Simulation summary

| Compound | Space group | Theory | Remark | Enthalpy of mixing ΔH<sub>mix</sub> from the Pmmm end members ZrGe<sub>2</sub>SiO<sub>8</sub> and ZrHf<sub>2</sub>SiO<sub>8</sub> [meV per atom] |
|---|---|---|---|---|
| HfZrGeSiO<sub>8</sub> | Pmmm, #47 | PW91 | doubtful: the cell and its end members may not have kept one structure | 21.97 |